DFT-PBEsol run on pseudomorphic Co film on Pt(100) (remark: the same calculation in r2SCAN+rVV10 missed its lab check on wetting) finished: energy per atom to add monolayer 1 from the unstrained bulk metal (negative if it wets) = 0.29 eV, energy per atom to add monolayer 2 from the unstrained bulk metal = 0.07 eV, energy per atom to add monolayer 3 from the unstrained bulk metal = 0.15 eV, change in surface energy from the first monolayer, against the bulk metal = 0.60 J/m², binding energy per atom of the first monolayer against free atoms (positive if bound) = 5.53 eV, energy per atom to bury the first monolayer under the substrate's top layer = -0.61 eV
RPBE run on pseudomorphic Au on Pd(100) (remark: the same calculation in r2SCAN+rVV10 missed its lab check on wetting; the program warned about an electronic state; the slab's magnetism may be an artefact) finished: energy per atom to add monolayer 1 from the unstrained bulk metal (negative if it wets) = -0.41 eV, energy per atom to add monolayer 2 from the unstrained bulk metal = 0.00 eV, energy per atom to add monolayer 3 from the unstrained bulk metal = 0.03 eV, change in surface energy from the first monolayer, against the bulk metal = -0.82 J/m², binding energy per atom of the first monolayer against free atoms (positive if bound) = 2.86 eV, energy per atom to bury the first monolayer under the substrate's top layer = 0.29 eV
rev-vdW-DF2 run on pseudomorphic Ag film on Al(100) (remark: the same calculation in r2SCAN+rVV10 missed its lab check on wetting) finished: energy per atom to add monolayer 1 from the unstrained bulk metal (negative if it wets) = -0.07 eV, energy per atom to add monolayer 2 from the unstrained bulk metal = 0.05 eV, energy per atom to add monolayer 3 from the unstrained bulk metal = -0.03 eV, change in surface energy from the first monolayer, against the bulk metal = -0.13 J/m², binding energy per atom of the first monolayer against free atoms (positive if bound) = 2.83 eV, energy per atom to bury the first monolayer under the substrate's top layer = 0.06 eV
r2SCAN+rVV10 run on pseudomorphic Fe film on Pd(100) (remark: this method missed its lab check on wetting; the slab's magnetism may be an artefact) finished: energy per atom to add monolayer 1 from the unstrained bulk metal (negative if it wets) = 0.16 eV, energy per atom to add monolayer 2 from the unstrained bulk metal = 0.00 eV, energy per atom to add monolayer 3 from the unstrained bulk metal = -0.04 eV, change in surface energy from the first monolayer, against the bulk metal = 0.33 J/m², binding energy per atom of the first monolayer against free atoms (positive if bound) = 4.73 eV, energy per atom to bury the first monolayer under the substrate's top layer = -0.82 eV
rev-vdW-DF2 run on pseudomorphic Hf on TiN(111) with a full monolayer of O on the next N sites (remark: the same calculation in r2SCAN+rVV10 missed its lab check on wetting; an idealized termination) finished: energy per atom to add monolayer 1 from the unstrained bulk metal (negative if it wets) = 0.59 eV, energy per atom to add monolayer 2 from the unstrained bulk metal = -0.16 eV, energy per atom to add monolayer 3 from the unstrained bulk metal = 0.16 eV, change in surface energy from the first monolayer, against the bulk metal = 1.22 J/m², binding energy per atom of the first monolayer against free atoms (positive if bound) = 5.89 eV
RPBE run on pseudomorphic Ta on Au(110) (remark: the same calculation in r2SCAN+rVV10 missed its lab check on wetting) finished: energy per atom to add monolayer 1 from the unstrained bulk metal (negative if it wets) = 1.53 eV, energy per atom to add monolayer 2 from the unstrained bulk metal = 0.06 eV, energy per atom to add monolayer 3 from the unstrained bulk metal = 0.01 eV, change in surface energy from the first monolayer, against the bulk metal = 1.97 J/m², binding energy per atom of the first monolayer against free atoms (positive if bound) = 5.94 eV, energy per atom to bury the first monolayer under the substrate's top layer = -1.25 eV
DFT-PBEsol run on pseudomorphic Co film on Au(110) (remark: the same calculation in r2SCAN+rVV10 missed its lab check on wetting; includes a change of the substrate itself; a form with a torn or sheared substrate is lower) finished: energy per atom to add monolayer 1 from the unstrained bulk metal (negative if it wets) = 1.27 eV, change in surface energy from the first monolayer, against the bulk metal = 1.73 J/m², binding energy per atom of the first monolayer against free atoms (positive if bound) = 4.55 eV
r2SCAN+rVV10 run on pseudomorphic Cu on Fe(100) (remark: this method missed its lab check on wetting) finished: energy per atom to add monolayer 1 from the unstrained bulk metal (negative if it wets) = 0.03 eV, energy per atom to add monolayer 2 from the unstrained bulk metal = -0.02 eV, energy per atom to add monolayer 3 from the unstrained bulk metal = 0.04 eV, change in surface energy from the first monolayer, against the bulk metal = 0.06 J/m², binding energy per atom of the first monolayer against free atoms (positive if bound) = 4.11 eV, energy per atom to bury the first monolayer under the substrate's top layer = 0.59 eV
rev-vdW-DF2 run on pseudomorphic Ni film on Ti(0001) (remark: the same calculation in r2SCAN+rVV10 missed its lab check on wetting; the slab's magnetism may be an artefact) finished: energy per atom to add monolayer 1 from the unstrained bulk metal (negative if it wets) = -0.40 eV, energy per atom to add monolayer 2 from the unstrained bulk metal = 0.79 eV, energy per atom to add monolayer 3 from the unstrained bulk metal = 0.35 eV, change in surface energy from the first monolayer, against the bulk metal = -0.86 J/m², energy per atom to bury the first monolayer under the substrate's top layer = 0.25 eV
RPBE run on pseudomorphic V film on Nb(110) (remark: the same calculation in r2SCAN+rVV10 missed its lab check on wetting) finished: energy per atom to add monolayer 1 from the unstrained bulk metal (negative if it wets) = 0.27 eV, energy per atom to add monolayer 2 from the unstrained bulk metal = 0.02 eV, energy per atom to add monolayer 3 from the unstrained bulk metal = 0.11 eV, change in surface energy from the first monolayer, against the bulk metal = 0.56 J/m², binding energy per atom of the first monolayer against free atoms (positive if bound) = 4.56 eV, energy per atom to bury the first monolayer under the substrate's top layer = -0.17 eV
RPBE run on pseudomorphic Al film on Ir(100) (remark: the same calculation in r2SCAN+rVV10 missed its lab check on wetting) finished: energy per atom to add monolayer 1 from the unstrained bulk metal (negative if it wets) = -1.23 eV, energy per atom to add monolayer 2 from the unstrained bulk metal = -0.21 eV, energy per atom to add monolayer 3 from the unstrained bulk metal = -0.01 eV, change in surface energy from the first monolayer, against the bulk metal = -2.61 J/m², binding energy per atom of the first monolayer against free atoms (positive if bound) = 4.39 eV, energy per atom to bury the first monolayer under the substrate's top layer = -0.27 eV
r2SCAN+rVV10 run on pseudomorphic Rh film on Pd(110) (remark: this method missed its lab check on wetting; the program warned about an electronic state; the slab's magnetism may be an artefact) finished: energy per atom to add monolayer 1 from the unstrained bulk metal (negative if it wets) = 0.53 eV, change in surface energy from the first monolayer, against the bulk metal = 0.80 J/m², binding energy per atom of the first monolayer against free atoms (positive if bound) = 5.25 eV
RPBE run on pseudomorphic W film on Au(111) (remark: the same calculation in r2SCAN+rVV10 missed its lab check on wetting) finished: energy per atom to add monolayer 1 from the unstrained bulk metal (negative if it wets) = 1.96 eV, energy per atom to add monolayer 2 from the unstrained bulk metal = -0.19 eV, energy per atom to add monolayer 3 from the unstrained bulk metal = 0.49 eV, change in surface energy from the first monolayer, against the bulk metal = 4.12 J/m², binding energy per atom of the first monolayer against free atoms (positive if bound) = 5.69 eV, energy per atom to bury the first monolayer under the substrate's top layer = -0.86 eV
DFT-PBEsol run on pseudomorphic Os film on Ti(0001) (remark: the same calculation in r2SCAN+rVV10 missed its lab check on wetting; the slab's magnetism may be an artefact; includes a change of the substrate itself) finished: energy per atom to add monolayer 1 from the unstrained bulk metal (negative if it wets) = 0.02 eV, energy per atom to add monolayer 2 from the unstrained bulk metal = 0.92 eV, change in surface energy from the first monolayer, against the bulk metal = 0.04 J/m², binding energy per atom of the first monolayer against free atoms (positive if bound) = 9.44 eV, energy per atom to bury the first monolayer under the substrate's top layer = -0.39 eV
DFT-PBEsol run on pseudomorphic V on Ni(110) (remark: the same calculation in r2SCAN+rVV10 missed its lab check on wetting; the program warned about an electronic state) finished: energy per atom to add monolayer 1 from the unstrained bulk metal (negative if it wets) = -0.05 eV, energy per atom to add monolayer 2 from the unstrained bulk metal = 0.12 eV, energy per atom to add monolayer 3 from the unstrained bulk metal = 0.19 eV, change in surface energy from the first monolayer, against the bulk metal = -0.09 J/m², binding energy per atom of the first monolayer against free atoms (positive if bound) = 6.02 eV, energy per atom to bury the first monolayer under the substrate's top layer = -0.45 eV
RPBE run on pseudomorphic Ti on Ir(100) (remark: the same calculation in r2SCAN+rVV10 missed its lab check on wetting) finished: energy per atom to add monolayer 1 from the unstrained bulk metal (negative if it wets) = -0.96 eV, energy per atom to add monolayer 2 from the unstrained bulk metal = 0.00 eV, energy per atom to add monolayer 3 from the unstrained bulk metal = 0.00 eV, change in surface energy from the first monolayer, against the bulk metal = -2.03 J/m², binding energy per atom of the first monolayer against free atoms (positive if bound) = 5.77 eV, energy per atom to bury the first monolayer under the substrate's top layer = -0.94 eV
RPBE run on pseudomorphic Ta overlayer on clean TiN(100) (remark: the same calculation in r2SCAN+rVV10 missed its lab check on wetting) finished: energy per atom to add monolayer 1 from the unstrained bulk metal (negative if it wets) = 1.01 eV, energy per atom to add monolayer 2 from the unstrained bulk metal = 0.06 eV, energy per atom to add monolayer 3 from the unstrained bulk metal = 0.14 eV, change in surface energy from the first monolayer, against the bulk metal = 1.82 J/m², binding energy per atom of the first monolayer against free atoms (positive if bound) = 6.46 eV
RPBE run on pseudomorphic Ni on Au(111) (remark: the same calculation in r2SCAN+rVV10 missed its lab check on wetting) finished: energy per atom to add monolayer 1 from the unstrained bulk metal (negative if it wets) = 1.00 eV, energy per atom to add monolayer 2 from the unstrained bulk metal = 0.24 eV, energy per atom to add monolayer 3 from the unstrained bulk metal = 0.47 eV, change in surface energy from the first monolayer, against the bulk metal = 2.09 J/m², binding energy per atom of the first monolayer against free atoms (positive if bound) = 3.14 eV, energy per atom to bury the first monolayer under the substrate's top layer = -0.64 eV
r2SCAN+rVV10 run on pseudomorphic Al film on Nb(100) (remark: this method missed its lab check on wetting) finished: energy per atom to add monolayer 1 from the unstrained bulk metal (negative if it wets) = -1.29 eV, energy per atom to add monolayer 2 from the unstrained bulk metal = 0.27 eV, energy per atom to add monolayer 3 from the unstrained bulk metal = -0.13 eV, change in surface energy from the first monolayer, against the bulk metal = -1.91 J/m², binding energy per atom of the first monolayer against free atoms (positive if bound) = 5.03 eV, energy per atom to bury the first monolayer under the substrate's top layer = 1.21 eV
rev-vdW-DF2 run on pseudomorphic Mo on Al(110) (remark: the same calculation in r2SCAN+rVV10 missed its lab check on wetting) finished: energy per atom to add monolayer 1 from the unstrained bulk metal (negative if it wets) = 1.34 eV, energy per atom to add monolayer 2 from the unstrained bulk metal = 0.18 eV, energy per atom to add monolayer 3 from the unstrained bulk metal = 0.12 eV, change in surface energy from the first monolayer, against the bulk metal = 1.85 J/m², binding energy per atom of the first monolayer against free atoms (positive if bound) = 5.42 eV, energy per atom to bury the first monolayer under the substrate's top layer = -1.48 eV
DFT-PBEsol run on pseudomorphic Pt film on Rh(110) (remark: the same calculation in r2SCAN+rVV10 missed its lab check on wetting) finished: energy per atom to add monolayer 1 from the unstrained bulk metal (negative if it wets) = -0.33 eV, energy per atom to add monolayer 2 from the unstrained bulk metal = -0.07 eV, energy per atom to add monolayer 3 from the unstrained bulk metal = 0.06 eV, change in surface energy from the first monolayer, against the bulk metal = -0.52 J/m², energy per atom to bury the first monolayer under the substrate's top layer = 0.22 eV
rev-vdW-DF2 run on pseudomorphic Mg film on V(100) (remark: the same calculation in r2SCAN+rVV10 missed its lab check on wetting) finished: energy per atom to add monolayer 1 from the unstrained bulk metal (negative if it wets) = -0.53 eV, energy per atom to add monolayer 2 from the unstrained bulk metal = 0.08 eV, energy per atom to add monolayer 3 from the unstrained bulk metal = 0.05 eV, change in surface energy from the first monolayer, against the bulk metal = -0.95 J/m², binding energy per atom of the first monolayer against free atoms (positive if bound) = 1.90 eV, energy per atom to bury the first monolayer under the substrate's top layer = 1.94 eV
rev-vdW-DF2 run on pseudomorphic Os on Ta(110) (remark: the same calculation in r2SCAN+rVV10 missed its lab check on wetting) finished: energy per atom to add monolayer 1 from the unstrained bulk metal (negative if it wets) = 0.18 eV, energy per atom to add monolayer 2 from the unstrained bulk metal = 0.89 eV, energy per atom to add monolayer 3 from the unstrained bulk metal = 0.52 eV, change in surface energy from the first monolayer, against the bulk metal = 0.38 J/m², binding energy per atom of the first monolayer against free atoms (positive if bound) = 8.53 eV, energy per atom to bury the first monolayer under the substrate's top layer = -0.22 eV
RPBE run on pseudomorphic Cu film on Ni(111) (remark: the same calculation in r2SCAN+rVV10 missed its lab check on wetting; the program warned about an electronic state) finished: energy per atom to add monolayer 1 from the unstrained bulk metal (negative if it wets) = -0.14 eV, change in surface energy from the first monolayer, against the bulk metal = -0.41 J/m², binding energy per atom of the first monolayer against free atoms (positive if bound) = 3.18 eV
RPBE run on pseudomorphic Pd film on W(100) (remark: the same calculation in r2SCAN+rVV10 missed its lab check on wetting; this method wrongly makes the bulk metal magnetic) finished: energy per atom to add monolayer 1 from the unstrained bulk metal (negative if it wets) = -1.22 eV, energy per atom to add monolayer 2 from the unstrained bulk metal = -0.28 eV, energy per atom to add monolayer 3 from the unstrained bulk metal = 0.22 eV, change in surface energy from the first monolayer, against the bulk metal = -1.91 J/m²
r2SCAN+rVV10 run on pseudomorphic Nb film on Os(0001) (remark: this method missed its lab check on wetting) finished: energy per atom to add monolayer 1 from the unstrained bulk metal (negative if it wets) = -0.12 eV, energy per atom to add monolayer 2 from the unstrained bulk metal = 0.25 eV, energy per atom to add monolayer 3 from the unstrained bulk metal = 0.35 eV, change in surface energy from the first monolayer, against the bulk metal = -0.30 J/m², binding energy per atom of the first monolayer against free atoms (positive if bound) = 6.88 eV, energy per atom to bury the first monolayer under the substrate's top layer = 0.23 eV
RPBE run on pseudomorphic Pd film on Cu(111) (remark: the same calculation in r2SCAN+rVV10 missed its lab check on wetting; this method wrongly makes the bulk metal magnetic) finished: energy per atom to add monolayer 1 from the unstrained bulk metal (negative if it wets) = -0.10 eV, energy per atom to add monolayer 2 from the unstrained bulk metal = 0.30 eV, energy per atom to add monolayer 3 from the unstrained bulk metal = 0.18 eV, change in surface energy from the first monolayer, against the bulk metal = -0.27 J/m²
rev-vdW-DF2 run on pseudomorphic W overlayer on clean TaC(100) (remark: the same calculation in r2SCAN+rVV10 missed its lab check on wetting) finished: energy per atom to add monolayer 1 from the unstrained bulk metal (negative if it wets) = 1.76 eV, energy per atom to add monolayer 2 from the unstrained bulk metal = -0.40 eV, energy per atom to add monolayer 3 from the unstrained bulk metal = 0.30 eV, change in surface energy from the first monolayer, against the bulk metal = 2.84 J/m², binding energy per atom of the first monolayer against free atoms (positive if bound) = 6.97 eV
rev-vdW-DF2 run on pseudomorphic Pt film on Ti(0001) (remark: the same calculation in r2SCAN+rVV10 missed its lab check on wetting; the slab's magnetism may be an artefact) finished: energy per atom to add monolayer 1 from the unstrained bulk metal (negative if it wets) = -1.45 eV, energy per atom to add monolayer 2 from the unstrained bulk metal = 0.36 eV, energy per atom to add monolayer 3 from the unstrained bulk metal = 0.26 eV, change in surface energy from the first monolayer, against the bulk metal = -3.16 J/m², energy per atom to bury the first monolayer under the substrate's top layer = 0.36 eV
rev-vdW-DF2 run on pseudomorphic Rh film on Ag(110) (remark: the same calculation in r2SCAN+rVV10 missed its lab check on wetting) finished: energy per atom to add monolayer 1 from the unstrained bulk metal (negative if it wets) = 1.55 eV, energy per atom to add monolayer 2 from the unstrained bulk metal = 0.09 eV, energy per atom to add monolayer 3 from the unstrained bulk metal = 0.41 eV, change in surface energy from the first monolayer, against the bulk metal = 2.08 J/m², binding energy per atom of the first monolayer against free atoms (positive if bound) = 4.56 eV, energy per atom to bury the first monolayer under the substrate's top layer = -0.56 eV
rev-vdW-DF2 run on pseudomorphic Co on Fe(110) (remark: the same calculation in r2SCAN+rVV10 missed its lab check on wetting) finished: energy per atom to add monolayer 1 from the unstrained bulk metal (negative if it wets) = -0.08 eV, change in surface energy from the first monolayer, against the bulk metal = -0.23 J/m², binding energy per atom of the first monolayer against free atoms (positive if bound) = 5.25 eV, energy per atom to bury the first monolayer under the substrate's top layer = 0.07 eV
rev-vdW-DF2 run on pseudomorphic Pd on bare TiN(111), ending in Ti (remark: the same calculation in r2SCAN+rVV10 missed its lab check on wetting; the slab's magnetism may be an artefact) finished: energy per atom to add monolayer 1 from the unstrained bulk metal (negative if it wets) = -1.16 eV, energy per atom to add monolayer 2 from the unstrained bulk metal = 0.31 eV, energy per atom to add monolayer 3 from the unstrained bulk metal = 0.20 eV, change in surface energy from the first monolayer, against the bulk metal = -2.41 J/m², binding energy per atom of the first monolayer against free atoms (positive if bound) = 5.18 eV